diamond cubic Si (space group Fd-3m), N interstitial, charge 0, spin 1/2, about Cs symmetry, nucleus: Si with 1 N at 1.73 Å and 3 Si at 2.29 to 2.65 Å, with the most spin / HSE06 (remark: the isotropic part lacks core polarization) / isotropic HFCC of ²⁹Si: -171 MHz / b(²⁹Si) (A∥ = a + 2b): -49.0 MHz
alpha-quartz SiO2 (space group P3221), Ga on Si's site next to P on Si's site, charge -1, spin 1/2, about C1 symmetry, nucleus: Si with 4 O at 1.61 to 1.62 Å, 3.03 Å from the atom with the most spin / DD-PBE0 on HSE06 geometries (remark: this charge is never the stable one; the isotropic part lacks core polarization) / isotropic HFCC of ²⁹Si: 4.58 MHz / b(²⁹Si) (A∥ = a + 2b): -1.14 MHz
beta-Si3N4, Ta interstitial, charge +1, spin 1, about S6 symmetry, nucleus: Si with 4 N at 1.72 to 1.76 Å, 3.48 Å from the atom with the most spin, mean of 6 alike / DD-PBE0 on HSE06 geometries (remark: the isotropic part lacks core polarization) / isotropic HFCC of ²⁹Si: -6.95 MHz / b(²⁹Si) (A∥ = a + 2b): -0.42 MHz
4H-SiC (space group P63mc), O–vacancy complex (O_C–Vac_C), 4H polytype, charge +1, spin 1/2, on the hexagonal site of C and the quasi-cubic site of C, about Cs symmetry, nucleus: Si with 4 C at 1.88 to 1.93 Å, 3.12 Å from the atom with the most spin, mean of 2 alike / r²SCAN on HSE06 geometries (remark: rough, as it's sensitive to the k-mesh; the isotropic part lacks core polarization) / isotropic HFCC of ²⁹Si: -7.26 MHz / b(²⁹Si) (A∥ = a + 2b): -1.00 MHz